We ran r2SCAN+rVV10 on orthorhombic CuGeO3 (Pmma) (remark: not the ground state) and found that its formation energy from the elements is -1.40 eV atom⁻¹.